formula  system  theory  remark  segregation energy from the seventh atomic layer to the third atomic layer (negative if favourable) [eV]  segregation energy from the seventh atomic layer to the fifth atomic layer (negative if favourable) [eV]
InP (001) (clean, 2x4 mixed-dimer reconstruction)  neutral N atom on P's site, 2.77 nm² supercell  r²SCAN+rVV10  this method missed its lab check  -0.26  -0.16
GaP (001) (clean, 2x4 mixed-dimer reconstruction)  neutral C atom on P's site, 2.36 nm² supercell  RPBE//r²SCAN+rVV10  r2SCAN+rVV10 missed its lab check  0.06  -0.08